{"formula": "hydroxylated monoclinic HfO2(-111), with 2.3 terminal OH and 2.3 bridging OH per nm²", "case": "surface Hf atom (bonded to 5 O, and to O of the adsorbate; 1.5 Å below the adsorbate-free surface's top heavy atom) beside intact adsorbed butanal, coverage 0.76 per nm²", "xc": "r2SCAN ΔSCF on r2SCAN+rVV10 geometries", "remark": "its lab check passed, but had no case like this; a bond of the surface opens; less sure for a transition metal in a compound", "Hf 4f7/2 relative binding energy (substrate line set to zero) [eV]": -0.14, "initial-state component of the Hf 4f7/2 binding energy shift with respect to the substrate line [eV]": -0.34, "final-state contribution to the Hf 4f7/2 core-level shift relative to the substrate peak [eV]": 0.20}
{"formula": "amorphous SiO2 with 4.1 OH per nm²", "case": "Hf atom (in C12H14Hf; bonded to 10 C, and to 2 O of the surface) of the adsorbed product of the step O-H* + O-Hf(MeCp)2(OMe)* → (O)2Hf(MeCp)2* + MeOH (earlier: Hf(MeCp)2Me(OMe) binds at O-H and loses Me as CH4), coverage 0.69 per nm²", "xc": "PBEsol ΔSCF on r2SCAN+rVV10 geometries", "remark": "not checked against measurements; one small patch, and a learned potential made the glass; the surface is metastable, as it has a lower form; the product may have lower forms; less sure for a transition metal in a compound", "core-level Hf 4f7/2 binding-energy shift (relative to Hf bonded to O and 11 C in gaseous Hf(MeCp)2Me(OMe)) [eV]": 1.05}
{"formula": "AlN(10-10), with one NH2 on each top Al and one H on each top N", "case": "Hf atom (in Cl3Hf; bonded to 3 Cl, and to 2 N of the surface) of the adsorbed product of the step N-H* + HfCl4 → N-HfCl3* + HCl, coverage 1.08 per nm²", "xc": "PBEsol ΔSCF on r2SCAN+rVV10 geometries", "remark": "not checked against measurements; the product may have lower forms; less sure for a transition metal in a compound", "Hf 4f7/2 chemical shift referenced to the hafnium atom bonded to 4 Cl in the free HfCl4 molecule [eV]": -3.73}
{"formula": "gaseous tetrakis(ethylmethylamido)hafnium (Hf(NEtMe)4)", "case": "Hf atom (bonded to 4 N), isolated molecule", "xc": "RPBE ΔSCF on r2SCAN+rVV10 geometries", "remark": "its lab check passed, but lacked some of these elements; less sure for a transition metal in a compound", "Hf 4f7/2 chemical shift referenced to the hafnium atom bonded to 4 Cl in the free HfCl4 molecule [eV]": -3.98}
{"formula": "TiN(100) (clean surface)", "case": "Hf atom (in C9H17HfN2; bonded to 2 N and 5 C, and to N of the surface) of the adsorbed product of the step HfCp(NMe2)3 → Hf(C5H5)(NMe2)2* + NMe2*, surface coverage 0.86 nm⁻²", "xc": "RPBE ΔSCF on r2SCAN+rVV10 geometries", "remark": "not checked against measurements; the program warned about the relaxation's electronic state; the product may have lower forms; less sure for a transition metal in a compound", "core-level Hf 4f7/2 binding-energy shift (relative to Hf bonded to 3 N and 5 C in gaseous HfCp(NMe2)3, after adding the adsorbate-free surface's work function) [eV]": -2.14}
{"formula": "amorphous Si3N4 surface with 4.3 NH2 and 4.3 NH groups per nm²", "case": "Hf atom (in HfI3; bonded to 3 I, and to 3 N of the surface) of reacted HfI4 (split into HfI3 (on N) and I (on Si)), surface coverage 0.86 nm⁻²", "xc": "PBEsol ΔSCF on r2SCAN+rVV10 geometries", "remark": "not checked against measurements; one small patch, and a learned potential made the glass; the surface is metastable, as it has a lower form; other products may be lower; less sure for a transition metal in a compound", "Hf 4f7/2 chemical shift referenced to the hafnium atom bonded to 4 I in the free HfI4 molecule [eV]": -3.00}
{"formula": "bare Ru(0001)", "case": "Hf atom (bonded to 10 C and 2 Cl, and to Ru of the surface) of intact adsorbed HfCp2Cl2, coverage 0.99 per nm²", "xc": "r2SCAN ΔSCF on r2SCAN+rVV10 geometries", "remark": "not checked against measurements; at best metastable, as a reacted form is lower; less sure for a transition metal in a compound", "core-level Hf 4f7/2 binding-energy shift (relative to Hf bonded to 2 Cl and 10 C in gaseous HfCp2Cl2, after adding the adsorbate-free surface's work function) [eV]": -0.94, "initial-state part of the Hf 4f7/2 shift (relative to Hf bonded to 2 Cl and 10 C in gaseous HfCp2Cl2, after adding the adsorbate-free surface's work function) [eV]": 1.41, "final-state (screening) part of the Hf 4f7/2 shift (relative to Hf bonded to 2 Cl and 10 C in gaseous HfCp2Cl2, after adding the adsorbate-free surface's work function) [eV]": -2.35}